Within RPBE//r2SCAN+rVV10, a neutral In atom on Si's site in clean Si(001)-2×1 treated in a periodic cell of four dimers (in-plane supercell area 1.18 nm²) (remark: r2SCAN+rVV10 missed its lab check; may include the trapping of the dopant's carrier) is found to have a segregation energy from the ninth atomic layer to the top atomic layer (negative if favourable) of -1.41 eV, a segregation energy from the ninth atomic layer to the second atomic layer (negative if favourable) of -0.77 eV, a segregation energy from the ninth atomic layer to the third atomic layer (between the dimer rows) (negative if favourable) of -0.54 eV, a segregation energy from the ninth atomic layer to the third atomic layer (under a dimer row) (negative if favourable) of -0.67 eV, a segregation energy from the ninth atomic layer to the fourth atomic layer (between the dimer rows) (negative if favourable) of -0.32 eV and a segregation energy from the ninth atomic layer to the fourth atomic layer (under a dimer row) (negative if favourable) of -0.04 eV. Within HSE06-D3(BJ)//r2SCAN+rVV10, a neutral B atom on Si's site in 2×1 reconstructed (001) surface of 3C-SiC covered with H (in-plane supercell area 1.52 nm²) (remark: r2SCAN+rVV10 missed its lab check; a carrier lies partly on the slab's underside; its electronic state is in doubt; may include the trapping of the dopant's carrier) is found to have a segregation energy from the ninth atomic layer to the top atomic layer (negative if favourable) of -1.59 eV, a segregation energy from the ninth atomic layer to the third atomic layer (between the dimer rows) (negative if favourable) of 0.32 eV and a segregation energy from the ninth atomic layer to the top atomic layer, with that site's H gone to the gas as ½ H2 (negative if favourable) of -1.74 eV. Within RPBE//r2SCAN+rVV10, a neutral Al atom on Si's site in biaxially strained (−3.0%) clean Si(001)-(2×1) (in-plane supercell area 2.22 nm²) (remark: r2SCAN+rVV10 missed its lab check; may include the trapping of the dopant's carrier) is found to have a segregation energy from the ninth atomic layer to the top atomic layer (negative if favourable) of -0.82 eV, a segregation energy from the ninth atomic layer to the third atomic layer (between the dimer rows) (negative if favourable) of -0.37 eV, a segregation energy from the ninth atomic layer to the fourth atomic layer (between the dimer rows) (negative if favourable) of -0.22 eV and a segregation energy from the ninth atomic layer to the sixth atomic layer (negative if favourable) of -0.04 eV. Within HSE06-D3(BJ)//r2SCAN+rVV10, a neutral Ga atom on Si's site in H-covered 3C-SiC(001)-2×1 (1.52 nm² cell) (remark: r2SCAN+rVV10 missed its lab check; a carrier lies partly on the slab's underside; its electronic state is in doubt) is found to have a segregation energy from the ninth atomic layer to the top atomic layer (negative if favourable) of -1.01 eV, a segregation energy from the ninth atomic layer to the third atomic layer (between the dimer rows) (negative if favourable) of 0.13 eV, a segregation energy from the ninth atomic layer to the third atomic layer (under a dimer row) (negative if favourable) of -0.10 eV and a segregation energy from the ninth atomic layer to the top atomic layer, with that site's H gone to the gas as ½ H2 (negative if favourable) of -1.21 eV.